formula	space group	case	functional	result
A15 V3Au	-	-	HSE03	Poisson's ratio (Hill average) 0.297; longitudinal speed of sound in a polycrystal 5.803 km/s; transverse speed of sound in a polycrystal 3.116 km/s; elastic Debye temperature 429.3 K
NiHf	Pm-3m	on the lattice of NiTi	DFT (r2SCAN)	bulk modulus 300 GPa